At the RPBE//rev-vdW-DF2 level, the reaction Ir(chd)* + O* → Ir* + cyclo[CH(O)CHCH2CH2CHCH]* on Ir(111) (chd: 1,3-cyclohexadiene) (remark: the saddle is only one stage's, and another may be higher; a much lower path may exist; DFT didn't follow the whole path) shows an activation barrier from the separately adsorbed reactants of 3.03 eV.

According to r²SCAN+rVV10//rev-vdW-DF2, the elementary step NH3(ads) + O(ads) → NH2(ads) + OH(ads) on the Al-terminated (100) surface of RuAl (remark: the same calculation in rev-vdW-DF2 missed its lab check; a lower minimum lies just before the saddle; the top lies below the separated reactants or products) has an activation barrier from the separately adsorbed reactants of -0.24 eV.